Calculated properties

Crystal  Case  Functional  Remark  ΔΔE_ads vs. clean surface (positive = weaker binding) [eV]
NO adsorbed on the (110) face of molybdenum with an existing adlayer of 2.3 acac/nm²  1.75 nm² cell, acac: acetylacetonate  optB88-vdW//rev-vdW-DF2  the same calculation in rev-vdW-DF2 missed its lab check on clean surfaces; the layer has a lower arrangement that the search missed; the clean surface's cell may differ in width  0.22
N₂H₄ on the hfac-covered Ir(211) surface (1.6 hfac nm⁻²)  1.82 nm² cell, hfac: hexafluoroacetylacetonate  rev-vdW-DF2  this method missed its lab check on clean surfaces; the clean surface's cell may differ in width  -0.69
NO adsorbed on Ru(0001) precovered with 1.3 dmbd per nm²  1.59 nm² cell, dmbd: 2,3-dimethylbutadiene  RPBE//rev-vdW-DF2  the same calculation in rev-vdW-DF2 missed its lab check on clean surfaces; the clean surface's cell may differ in width  -0.02
RhCp(CO)2 adsorbed on Rh(211) precovered with 7.9 O per nm²  1.78 nm² cell  RPBE//rev-vdW-DF2  the same calculation in rev-vdW-DF2 missed its lab check on clean surfaces; the layer rearranges into a higher form than its reference, and a lower one may exist; an adsorbate's ring lies on the surface, and has nearly left its metal; a bond is so stretched that an adsorbate may be little more than its pieces; it may split as it lands  3.01